Simulation summary

CaGa2In (Cmcm, orthorhombic)
functional: r²SCAN+rVV10
average volume per atom: 22.0 Å3/atom

Pt4Rh3Ru (P4/mmm, tetragonal)
functional: PET-OMAD-S (machine-learned potential)
E_form: 0.14 eV/atom